Calculated properties

formula & space group & system & method & remark & result \\
\hline
the gas-phase dissociative ionization e⁻ + GeF(NH2) → GeF⁺ + NH2 + 2 e⁻ & - & - & r²SCAN-D4//ωB97X-D3(BJ) & not checked against measurements & thermochemical threshold energy at 0 K 11.40 eV \\
bare Ru(0001) versus amorphous SiO2 with 4.1 OH per nm² & - & initial uptake of RuO4 after the inhibitor trimethoxy(propyl)silane (100 Pa; a layer with a one-molecule gap in each cell wherever it stays), precursor at 10 Pa & transition-state theory on rev-vdW-DF2//r²SCAN+rVV10 (no better than guessing on published processes) & this method missed its lab check on sticking probabilities; first steps on ideal surfaces, not a film's selectivity; one patch of a glass that a learned potential made; the limits are for a further step that takes 1 s or no time; the slab has a lower form; this approach missed its lab check on selectivity; uptake on Ru(0001) may be too high & lower limit of log10 of the uptake rate on Ru(0001) over that on SiO2 (150 °C) 12.2; lower limit of log10 of the uptake rate on Ru(0001) over that on SiO2 (250 °C) 10.7; lower limit of log10 of the uptake rate on Ru(0001) over that on SiO2 (350 °C) 9.6; upper limit of log10 of the uptake rate on Ru(0001) over that on SiO2 (150 °C) 24.7; upper limit of log10 of the uptake rate on Ru(0001) over that on SiO2 (250 °C) 23.1; upper limit of log10 of the uptake rate on Ru(0001) over that on SiO2 (350 °C) 21.9 \\
the reaction CH3CH2CH2CH2* → CH3CH2CH2CH* + H* on Si-terminated hexagonal MoSi2(10-11) & - & - & RPBE//rev-vdW-DF2 & not checked against measurements & reaction energy (each species adsorbed separately) -0.06 eV \\
clean molybdenum (110) surface & - & ordered monolayer of the phosphonic acid C12H11O3P (R-PO(OH)2 → RPO3H* + ½ H2, R = biphenyl-4-yl), coverage 4.77 molecules nm⁻², 2 per surface cell & optB88-vdW on rev-vdW-DF2 geometries & not checked against measurements; noisy by about 0.05 eV & work function of the uncoated surface 4.85 eV \\
initially clean buckled-dimer Si(100)-p(2×2) with 10.2 Cl atoms added per nm² & - & one impact of a neutral 25 eV Ar atom, incident along the normal, on a line that passes 1.55 Å from Cl 0.7 Å below the top and 1.81 Å from Cl 1.9 Å below the top, slab at 0 K, depths below the host's highest atom, negative above it & r²SCAN molecular dynamics & one trajectory, not a mean & kinetic energy of the slab (at 1.2 fs) 0.00 eV; kinetic energy of the slab (at 7.1 fs) 0.00 eV; kinetic energy of the slab (at 13 fs) 0.01 eV; kinetic energy of the slab (at 19.1 fs) 0.18 eV; kinetic energy of the slab (at 25.7 fs) 1.64 eV; kinetic energy of the slab (at 32.9 fs) 4.16 eV \\
solid In(C6H13O)3(C7H10N2) (C6H13O has SMILES CCC(C)([O-])CC, C7H10N2 has SMILES CN(C)c1ccncc1) & - & crystalline molecular solid, P21/c symmetry, primitive-cell Z = 4 & r²SCAN-D4//rev-vdW-DF2 & the same calculation in rev-vdW-DF2 missed its lab check on differences between like compounds & static sublimation energy (no vibrations) 181.8 kJ/mol; sublimation enthalpy at 298 K (estimated as the static energy minus 2RT) 176.9 kJ/mol; D4 dispersion part of the static sublimation energy 109.0 kJ/mol \\
thermal ALD of Ru on Ru(0001) from Ru(acac)3, then O3, then H2 & - & doses: 10 Pa for 2 s then 100 Pa for 10 s then 100 Pa for 10 s, with 5 s purges, acac: acetylacetonate & a mean-field microkinetic model on r²SCAN+rVV10//rev-vdW-DF2 (worse than guessing on published processes) & this model missed its lab check; the model has no sink for the precursor's carbon, so any that stays limits growth & lowest temperature of the ALD window (scanned from 50 to 400 °C) 175 °C \\
low-density non-crystalline InGaZnO4 (mass density 5.24 g/cm³) & - & Ga atom (bonded to 4 O; 3.92 Å from the defect) at an O vacancy (charge 0; the missing O was bonded to 1 In, 1 Ga and 1 Zn; nearest metals Zn at 1.6 Å, Ga at 1.8 Å, In at 2.5 Å, Zn at 2.6 Å and In at 3.1 Å) & r2SCAN & not checked against measurements; a learned potential made the glass; with the core hole its sign may differ & initial-state Ga 1s binding-energy shift (relative to its element's mean in the defect-free film) -0.35 eV; initial-state Ga 1s binding-energy shift (relative to the same atom without the defect) -0.43 eV \\
amorphous SiO2 with 4.1 OH/nm² & - & reaction WF6 → WF5* + F* at a full inhibitor layer of (dimethylamino)trimethylsilane (bound by SiMe3(NMe2) + H* → SiC3H9* + C2H7N; 2.8 per nm²), in-plane cell area 1.45 nm², pressure of the gas 10 Pa & transition-state theory on HSE06-D3(BJ)//r²SCAN+rVV10 & not checked against measurements; from a constrained structure, not a true saddle; includes a rearrangement of the surface; one patch of a glass that a learned potential made; the product can fall back, so it assumes a further step that takes 1 s; the slab has a lower form; with estimated vibrations & log10 of the net rate per site in s⁻¹, ignoring competing reactions (250 °C) -19.4; log10 of the net rate per site in s⁻¹, ignoring competing reactions (400 °C) -18.3; log10 of the net rate per site in s⁻¹, ignoring competing reactions (550 °C) -17.5 \\
epsilon-HfH2 & I4/mmm & r2SCAN structure & LAK + Boltzmann transport with a constant mean free path & the same calculation in r2SCAN missed its lab check & ordinary weak-field Hall coefficient at 295 K (negative if electron-like) (field along a) -1.85 ×10⁻¹⁰ m³/C; ordinary weak-field Hall coefficient at 295 K (negative if electron-like) (field along c) -8.23 ×10⁻¹⁰ m³/C; ordinary weak-field Hall coefficient at 295 K (negative if electron-like) (averaged over directions) -3.98 ×10⁻¹⁰ m³/C \\
zirconium boride & P6/mmm & bound H–vacancy pair, with the vacancy on the B site,, hydrogen with 1 B in its first coordination shell & r2SCAN & - & shortest H-B distance 1.26 Å; distance of H from the nearest ideal B site (a vacated one) 0.70 Å \\
4H-SiC & P63mc & Al on C's site, 4H polytype, hexagonal (h) C site, charge +1, 2 unpaired electrons, no free-carrier scattering, 1e20 defects/cm³ & HSE06 (partly with r²SCAN force constants) + T-matrix and Boltzmann transport & the same calculation in r2SCAN missed its lab check on dopants that give free carriers; the defect's scattering is probably a little low; leaves out scattering by the defect's spin or reorientation; from a small supercell, whose images affect the defect strongly & lattice thermal conductivity at 300 K (perpendicular to c) 174 W/(m K); lattice thermal conductivity at 300 K (along c) 160 W/(m K) \\
gaseous LaF3⁻ & - & doublet, anion of: lanthanum trifluoride & ωB97X-D3(BJ) & - & harmonic wavenumber (mode 1 of 6 in ascending order) 112 cm-1; harmonic wavenumber (mode 2 of 6 in ascending order) 114 cm-1; harmonic wavenumber (mode 3 of 6 in ascending order) 116 cm-1; harmonic wavenumber (mode 4 of 6 in ascending order) 450 cm-1; harmonic wavenumber (mode 5 of 6 in ascending order) 451 cm-1; harmonic wavenumber (mode 6 of 6 in ascending order) 470 cm-1 \\
glassy Ga2O3 & - & 108 O atoms, pristine structure from quench run 3 & HSE06 on r²SCAN geometries & such values missed their lab check; a learned potential made the glass & mean size of the quadrupole coupling C_Q of ¹⁷O (over all) 5.19 MHz; mean size of the quadrupole coupling C_Q of ¹⁷O (over the 96 bonded to 3 metals) 5.40 MHz; mean size of the quadrupole coupling C_Q of ¹⁷O (over the 11 bonded to 4 metals) 3.33 MHz \\
hexagonal lanthanum sesquioxide & P-3m1 & C hopping between interstitial positions, path: the lowest for long-range travel within one plane, charge -2 & r2SCAN & a rival form or path lies close; not checked against measurements & migration barrier at a hydrostatic volume change of -1.5% 2.001 eV; migration barrier at a hydrostatic volume change of +1.5% 1.898 eV; migration barrier at -2% biaxial strain in the (001) plane 1.651 eV; migration barrier at +2% biaxial strain in the (001) plane 2.181 eV; migration barrier at -1% strain under uniaxial stress along [100] in the most favourable orientation 1.904 eV; migration barrier at +1% strain under uniaxial stress along [100] in the most favourable orientation 1.906 eV \\
P impurity in the Σ5 (001) twist GB of fcc Rh & - & Γ = 1/0.72 atoms/nm² & PBEsol & the same calculation in r2SCAN missed its lab check & segregation energy from a substitutional site in bulk Rh (negative if bound) (most stable site) -1.17 eV \\
amorphous Si4O5N2 & - & reaction Si-O + NH3 → Si-NH2 + H-O of one molecule with one Si-O bond, at one 1.67 Å bond picked for a low transition state and for a low product, with the attacked Si bonded to 3 O and 1 N, and the leaving O to 2 Si at an angle of 91° to the bond, with the molecule beside it, before it reacts & r²SCAN+rVV10 & a learned potential made the glass; other bonds change too; the molecule is no longer intact at the start & distance from the attacked Si to the leaving O 2.95 Å; distance from the attacked Si to the molecule's N 1.89 Å; distance from the molecule's N to the transferred H 1.03 Å; distance from the leaving O to the transferred H 2.41 Å \\
LuRu & Pm-3m & r2SCAN lattice parameters and atomic positions & r²SCAN+SOC & - & mean Fermi velocity 7.51 ×10⁵ m/s \\
copper & Fm-3m & freestanding 0.76-nm-thick (110)-oriented thin film, slab of 6 atomic layers, ordered O adlayer (5.5 atoms/nm²) on the top surface & r2SCAN & - & relaxed interlayer spacing (layers 1 and 2 from the top) 1.226 Å; relaxed interlayer spacing (layers 2 and 3 from the top) 1.286 Å; relaxed interlayer spacing (layers 3 and 4 from the top) 1.248 Å \\
Pca2_1 ZrO2(001) ferroelectric capacitor with RhAl(110) top and bottom electrodes in short circuit & - & 8-cation-layer monodomain film, abrupt interfaces, CsCl-type RhAl electrodes strained to match, cubic fluorite as the polarization reference & TASK on r²SCAN+rVV10 geometries & not checked against measurements & out-of-plane electric field in the film (negative if it opposes the polarization) 1.7 MV/cm \\
free-standing (010) slab of monoclinic (P21/c) HfO2 with 6 cation layers & - & peroxo groups on both surfaces from 2 additional O per 26 Å² on each & one-shot HSE06 on r²SCAN+rVV10 orbitals and geometries & not checked against measurements; the k-mesh can miss a band edge & electron affinity (from the bulk band edge, mean of both faces) 3.15 eV \\
amorphous InGaZnO_x (In/Ga/Zn molar ratio 1/1/2) & - & O atom (neighbours Zn at 1.94 Å (which has 4 O), Zn at 1.94 Å (4 O), Zn at 2.00 Å (4 O), In at 2.25 Å (5 O)), quenched structure 1, no defects, broadening of 1 eV, energy axis shifted so the ZnO peak matches experiment & r²SCAN with a full core hole & not checked against measurements; a learned potential made the glass & peak cross-section of the O K-edge absorption (1st of 3 peaks) 0.96 Mb; peak cross-section of the O K-edge absorption (2nd of 3 peaks) 0.88 Mb; peak cross-section of the O K-edge absorption (3rd of 3 peaks) 0.43 Mb \\
GaAs & F-43m & ordered alloy with Al on 1 of 4 Ga sites, neutral Ga3AlAs4 cell of symmetry P-43m, in shear on (111) along [11-2], other stresses relaxed & r2SCAN & - & volume change (at 42% shear strain) -5.2 %; volume change (at 45.5% shear strain) -6.2 %; volume change (at 49% shear strain) -7.6 % \\
reaction OCH3(g) + e⁻ → HCHO⁺(g) + H⁻(g) + e⁻ & - & parent molecule: methoxy radical & ωB97M-V//ωB97X-D3(BJ) & not checked against measurements & thermochemical threshold energy at 0 K 10.93 eV \\
Te-doped tetragonal Hf0.5Zr0.5O2 (P42/nmc) with 6.25% of the cation sites substituted & - & stress-free, Hf15Zr15Te2O64 SQS supercell, one configuration & r2SCAN & not checked against measurements & shortest edge of the pseudocubic cell 5.104 Å; middle edge of the pseudocubic cell 5.109 Å; longest edge of the pseudocubic cell 5.253 Å \\
CaCdSn & P-62m & r2SCAN lattice parameters and atomic positions & LAK & its Fermi surface is small, so slight doping could change this greatly & ballistic conductance per area (across the (0001) plane) 0.0257 ×10¹⁵ S/m²; ballistic conductance per area (across the (10-10) plane) 0.0347 ×10¹⁵ S/m²; ballistic conductance per area (across the (11-20) plane) 0.0353 ×10¹⁵ S/m²; ballistic conductance per area (across the (10-11) plane) 0.0311 ×10¹⁵ S/m² \\
SiHBr/W(110) & - & - & rev-vdW-DF2 & this method missed its lab check & formation energy (against SiH4(g), HBr(g) and H2(g)) -2.87 eV \\
Zr(SiH3)3⁺ (rearranged structure) + SiH3⁻ ion-pair channel of electron collisions with Zr(SiH3)4 in the gas phase & - & - & ωB97M-V//ωB97X-D3(BJ) & not checked against measurements & thermochemical threshold energy at 0 K 6.50 eV \\
alpha-quartz GeO2 & P3121 & N on O's site, charge 0, spin 1/2, about C1 symmetry, nucleus: O with 2 Ge at 1.74 to 1.75 Å, 3.29 Å from the atom with the most spin & PBEsol on HSE06 geometries & - & isotropic ¹⁷O hyperfine coupling a -3.02 MHz; axial ¹⁷O hyperfine coupling b (A∥ = a + 2b) -1.27 MHz; quadrupole coupling eQVzz/h of ¹⁷O -7.29 MHz; net spin on the atom (in its Voronoi cell) 0.008 electrons \\
titanium disilicide & Fddd & freestanding 1.7-nm-thick (001)-oriented thin film, axes chosen so that a < b < c, 8-atomic-layer slab, ordered fluorine overlayer on the upper surface, coverage 5.1 atoms nm⁻², 300 K, current in the [100] direction & PBEsol on rescaled r²SCAN geometries & not checked against measurements & ballistic conductance per width 10.1 G₀/nm; ballistic conductance per cross-sectional area 0.459 ×10¹⁵ S/m²; ratio to the bulk's ballistic conductance per area 0.683; ratio to the bulk's conductivity (at the same constant relaxation time) 0.500; ratio to the clean film's ballistic conductance (along the same crystal direction) 0.889 \\
oxygen vacancy near the a-SiO2/a-InGaZnO4 interface & - & 3.3 Å into the amorphous InGaZnO4 from interface 1, total charge +1, reaction: H in the O vacancy → the vacancy + H on a nearby anion & HISS + transition-state theory with a kT/h prefactor & one path at one site in one model; not checked against measurements & log10 of the zero-point-corrected reverse rate per second (at 125 °C) -3.9; log10 of the zero-point-corrected reverse rate per second (at 400 °C) 3.2 \\
loss of H⁺ from [TeOF3(OH)2]⁻ to give [TeO2F3(OH)]²⁻ in aqueous solution & - & - & ωB97M-V/C-PCM//B3LYP-D4 with no outer waters and a literature proton hydration energy & the same calculation in ωB97M-V/SMD missed its lab check & pKa at 25 °C 11.2 \\